* fcc Ar in Fm-3m, at 6 GPa: MS1 conduction-band effective mass 0.48 mₑ [expt.: Ar (solid, Fm-3m) at ambient pressure: electron mass 0.5 m_e (from Wannier series of Xe impurity, impurity exciton spectra)]